First-principles data

| Formula | System | Method | Remark | Electric quadrupole coupling constant C_Q of the O-17 nucleus [MHz] |
|---|---|---|---|---|
| a-InGaZnO (In:Ga:Zn = 3:2:1) | O atom (bonded to 3 In and 1 Zn at 2.02 to 2.34 Å), defect-free, quenched sample 6 | LAK on r2SCAN geometries | such values missed their lab check; a learned potential made the glass | 2.79 |